Computed values

Q: What does HSE06+SOC give for CB electrons in Bi2Si2O7 (#12)?
A: The peak thermoelectric power factor per relaxation time at 300 K is 3.9 ×10¹⁰ W/(m K² s), the peak thermoelectric power factor per relaxation time at 600 K is 10 ×10¹⁰ W/(m K² s) and the peak thermoelectric power factor per relaxation time at 900 K is 18 ×10¹⁰ W/(m K² s).

Q: What does HSE06+SOC give for electrons in NaMgAs (P4/nmm)?
A: The maximum PF/τ at 300 K with a Seebeck coefficient of at least 100 μV/K in magnitude is 1.6 ×10¹⁰ W/(m K² s) and the maximum PF/τ at 600 K with a Seebeck coefficient of at least 100 μV/K in magnitude is 4.5 ×10¹⁰ W/(m K² s).

Task: estimate the r²SCAN+SOC result for free holes in lithium titanium oxide Li2Ti6O13 (#12) (remark: The holes are so heavy that they may hop rather than move in bands, which the calculation assumes).
Answer: Seebeck coefficient S at T = 600 K and doping concentration 1e+18 cm⁻³ 832 μV/K, Seebeck coefficient S at T = 600 K and doping concentration 1e+19 cm⁻³ 633 μV/K, Seebeck coefficient S at T = 600 K and doping concentration 1e+20 cm⁻³ 435 μV/K and Seebeck coefficient S at T = 600 K and doping concentration 1e+21 cm⁻³ 236 μV/K

Q: What does r²SCAN give for KH2PO2 (#15)?
A: The highest polar LO phonon frequency is 2376 cm-1.